Simulation summary

With PBE, we obtain for Al₂ScLaO₆ (P-3m1, #164) a directional harmonic mean hole mass ⟨1/mh*⟩⁻¹ of 1.748 m_0.
With mBJ, we obtain for SnZn₂SiO₆ (R3, #146) (+2.4% (0001) biaxial strain, out-of-plane dimension fixed) (remark: doubtful) a directional harmonic mean hole mass ⟨1/mh*⟩⁻¹ of 3.617 m_0.
With PBEsol, we obtain for LuYLa₂O₆ (P3m1, #156) (remark: doubtful) a directional harmonic mean hole mass ⟨1/mh*⟩⁻¹ of 1.134 m_0.
Calculations on GaScSi₂O₇ (C2, #5) with LDA yield a directional harmonic mean hole mass ⟨1/mh*⟩⁻¹ of 2.109 m_0.